Calculations on ordered AlP0.2Sb0.8 in I-4 with PBEsol yield a cell parameter a of 9.499 Å, a c-axis length of 6.014 Å, a crystallographic density D_x of 3.996 g cm⁻³, a mean distance to the closest neighbouring atom of 2.524 Å and a minimum distance between any two atoms of 2.397 Å.
With PBEsol, we obtain for AgGa2Se4 in I-4 a cell parameter a of 5.562 Å and a c-axis length of 10.87 Å.
Calculations on a substitutional chlorine impurity at the selenium site (site 2 of 4) in Hf2Se8SnZr in P2/m (1 in 16) with rVV10 yield a cell parameter a of 6.741 Å, a length of lattice vector b of 3.819 Å, a c-axis length of 12.35 Å, an average nearest-neighbor distance at the 3-coordinate dopant site of 2.805 Å and a change in average atomic volume of 0.677 %.
Calculations on a substitutional selenium impurity at the sulfur site (5-fold site) in barium trisulfide in Aea2 (1 in 24) with HSE06 yield a cell parameter a of 7.113 Å, a length of lattice vector b of 8.522 Å, a c-axis length of 7.666 Å, an average nearest-neighbor distance at the 2-coordinate dopant site of 2.209 Å and a change in average atomic volume of 0.488 %.
Calculations on Ge3Ni6Pt2Si5 in Pm with r²SCAN yield a cell parameter a of 7.828 Å, a length of lattice vector b of 3.470 Å and a c-axis length of 7.859 Å.
Calculations on Al substituting for Be in NaBeP in P-6m2 (8.33% Al) with r²SCAN yield a cell parameter a of 3.690 Å, a c-axis length of 4.466 Å, an average nearest-neighbor distance at the 3-coordinate dopant site of 2.270 Å and a change in average atomic volume of 1.611 %.
With r²SCAN, we obtain for a substitutional ruthenium impurity at the vanadium site in zircon-type yttrium vanadate (1 in 6) a cell parameter a of 7.141 Å, a c-axis length of 6.337 Å, an average nearest-neighbor distance at the 4-coordinate dopant site of 1.812 Å and a change in average atomic volume of 0.955 %.
With r²SCAN, we obtain for a substitutional silver impurity at the nickel site in Al5NiTi in P4/mmm (1 in 4) a cell parameter a of 4.091 Å, a c-axis length of 6.537 Å, an average nearest-neighbor distance at the 8-coordinate dopant site of 2.549 Å and a change in average atomic volume of 2.763 %.
Calculations on a substitutional platinum impurity at the copper site in Al4Co3Cu in P2/m (1 in 4) with r²SCAN yield a cell parameter a of 4.094 Å, a length of lattice vector b of 2.796 Å, a c-axis length of 8.493 Å, an average nearest-neighbor distance at the 12-coordinate dopant site of 2.637 Å and a change in average atomic volume of 1.198 %.
Calculations on a substitutional aluminum impurity at the zinc site in P2SrZn2 in I4/mmm (1 in 10) with r²SCAN yield a cell parameter a of 3.939 Å, a c-axis length of 12.91 Å, an average nearest-neighbor distance at the 8-coordinate dopant site of 2.617 Å and a change in average atomic volume of 0.137 %.
Calculations on Sn substituting for In (site 2 of 2) in Rh4NiZnIn2 in P4/mmm (25% Sn) with r²SCAN yield a cell parameter a of 4.375 Å, a c-axis length of 6.148 Å, an average nearest-neighbor distance at the 8-coordinate dopant site of 2.638 Å and a change in average atomic volume of -0.045 %.
With r²SCAN, we obtain for Na3TeH in P63/mmc a cell parameter a of 6.659 Å and a c-axis length of 5.491 Å.